First-principles data

ωB97X-D3(BJ) gives the gas-phase protolysis Ti(N(CH3)2)4 + CH3OH → Ti(N(CH3)2)3(CH3O) + HN(CH3)2 a Ti-N distance (reacting bond in the first reactant) of 1.90 Å, a Ti-N Mayer bond order (reacting bond in the first reactant) of 0.96, a Hirshfeld charge on the Ti in the first reactant of 0.51 e, a H-O distance (reacting bond in the second reactant) of 0.96 Å and a H-O Mayer bond order (reacting bond in the second reactant) of 0.98.
ωB97X-D3(BJ) predicts that the protonolysis channel of the gas-phase TiF4 + HN(CH3)2 reaction leading to Ti(N(CH3)2)F3 + HF has a Ti-N distance (new bond in the first product) of 1.83 Å, a Ti-N Mayer bond order (new bond in the first product) of 1.12, a Hirshfeld charge on the Ti in the first product of 0.70 e, a H-F distance (new bond in the second product) of 0.93 Å and a H-F Mayer bond order (new bond in the second product) of 0.97.